1. monoclinic GaAl2P3 in Cc, monoclinic, P monovacancy, Wyckoff site 4a, x = 0.37, y = 0.42, z = 0.13: HSE (remark: further charges may be stable) (+1/+3) charge transition level above the VBM 0.40 eV, (+1/+3) charge transition level below the CBM 1.89 eV, (-1/+1) charge transition level above the VBM 1.46 eV, (-1/+1) charge transition level below the CBM 0.83 eV
2. BaNb2O3(PO4)2 in R-3c, (0001) surface, ending in half a plane of Ba over O, from the bulk band edges: HSE valence band maximum below the vacuum level 6.20 eV
3. rhombohedral Li2(BH4)(NH2) in R-3, rhombohedral, (02-21) face, H termination above 2 H, from the bulk band edges: HSE valence band maximum below the vacuum level 6.88 eV
4. CdTe, F migration by the interstitial mechanism, zinc-blende, charge -1: HSE (remark: this method missed its lab check) 3D migration barrier 0.90 eV
5. Pd in Fm-3m, (100) surface, ending in Pd over Pd: r²SCAN surface energy 1.75 J m-2; vs measured: Pd (fcc, Fm-3m): mean surface energy 2.1 J/m²
6. cubic MgO in Fm-3m, cubic, substitutional Sc impurity at the Mg site complexed with a substitutional Sc impurity at the Mg site: PBE0 complex binding energy (isolated defects minus complex) for Sc_Mg⁺¹ + Sc_Mg⁺¹ → (Sc_Mg-Sc_Mg)⁺² -0.50 eV, complex binding energy (isolated defects minus complex) for Sc_Mg⁰ + Sc_Mg⁺¹ → (Sc_Mg-Sc_Mg)⁺¹ 0.65 eV, complex binding energy (isolated defects minus complex) for Sc_Mg⁰ + Sc_Mg⁰ → (Sc_Mg-Sc_Mg)⁰ 0.86 eV
7. tetragonal Ca2YW2O8(AsO4) in I4_1/a, tetragonal, (116) face, O termination above O, O and O, from the bulk band edges: r²SCAN E_vac − E_CBM 3.64 eV
8. tetragonal ThZn4 in I4/mmm, tetragonal, (112) face, Zn termination above ThZn2: r²SCAN surface energy 1.32 J m-2